Calculated properties

Compound, Symmetry, Method, Mean electron effective mass [m_e]
SnSc2MgO6, P-6m2, optPBE-vdW, 0.65